DFT results

- ScIrSn4 (space group I4/mcm): r2SCAN, from the optical spectrum intraband plasma frequency 3.62 eV
- ZrTc2 (space group Fd-3m), wavelength: 633, thickness: 10: PBEsol, from the optical spectrum intraband plasma frequency 5.14 eV
- SbTe2 (space group P-3m1), wavelength: 250, thickness: 10: PBEsol, from the optical spectrum intraband plasma frequency 7.77 eV
- BaMg2SnBi (space group P4/nmm), wavelength: 633, thickness: 10: r2SCAN+rVV10, from the optical spectrum intraband plasma frequency 4.08 eV
- MgPdSn (space group P63mc): r2SCAN, from the optical spectrum intraband plasma frequency 6.70 eV
- SrPb2Sn (space group P3m1): r2SCAN, from the optical spectrum intraband plasma frequency 2.87 eV
- Ta2N (space group P-3m1): r2SCAN, from the optical spectrum intraband plasma frequency 6.33 eV
- ScBC (space group P-6m2), wavelength: 633, thickness: 10: PBEsol, from the optical spectrum intraband plasma frequency 4.16 eV
- TiHCl (space group Pmmn): r2SCAN, from the optical spectrum intraband plasma frequency 2.63 eV
- ordered Ba0.5Sr1.5As (space group P-3m1): r2SCAN, from the optical spectrum intraband plasma frequency 1.92 eV
- CsCl-type ZrRu: r2SCAN, from the optical spectrum intraband plasma frequency 4.79 eV
- NiAs-type PtSb (space group P63/mmc), wavelength: 633, thickness: 10: r2SCAN+rVV10, from the optical spectrum intraband plasma frequency 6.54 eV
- BaSn3 (space group Pm-3m), wavelength: 532, thickness: 10: PBE, from the optical spectrum intraband plasma frequency 4.28 eV
- Mo3SiP2 (space group P-6m2), wavelength: 633, thickness: 10: r2SCAN, from the optical spectrum intraband plasma frequency 4.91 eV
- CrB-type VB (space group Cmcm): r2SCAN, from the optical spectrum intraband plasma frequency 4.12 eV
- NaNb3S6 (space group P-31m), wavelength: 555, thickness: 200: r2SCAN, from the optical spectrum intraband plasma frequency 3.08 eV